transition-state theory with Eckart tunneling on ωB97M-V//ωB97X-D3(BJ) predicts that the reaction of Ta(CH3)3Cl2 with SiH4 to form Ta(SiH3)(CH3)2Cl2 and CH4 in the gas phase (remark: not checked against measurements) has a log10 of the reaction probability per collision (100 °C, high-pressure limit) of -22.0, a log10 of the reaction probability per collision (200 °C, high-pressure limit) of -18.3, a log10 of the reaction probability per collision (300 °C, high-pressure limit) of -15.8 and a log10 of the reaction probability per collision (400 °C, high-pressure limit) of -14.1.
HSE06 + transition-state theory with r2SCAN prefactors predicts that oxygen vacancy in amorphous Ga–Zn–O (Ga:Zn = 1:5) (remark: a learned potential made the glass; not checked against measurements) has a standard deviation over samples of the activation energy of the defect's diffusivity (charge +2, 100 to 400 °C) of 0.18 eV.
DFT-r2SCAN gives gallium mononitride (P63mc, No. 186) (WZ, uniaxial strain ⊥ (0001), laterally clamped) an in-plane normal stress (along [2-1-10], at the highest stress, positive in tension) of 5.24 GPa, an in-plane normal stress (perpendicular to [2-1-10] in the plane, at the highest stress, positive in tension) of 5.24 GPa, a shortest Ga-N distance (among the unstrained crystal's neighbours, at the highest stress) of 1.97 Å and a longest Ga-N distance (among the unstrained crystal's neighbours, at the highest stress) of 2.22 Å.
r2SCAN-D4//ωB97X-D3(BJ) gives the GaHF2···SiH3SiH2F product complex formed by gas-phase ligand exchange between GaF3 and Si2H6 (total electron spin 0) (remark: not checked against measurements) an enthalpy at 298 K relative to the separated reactants of -120.4 kJ/mol.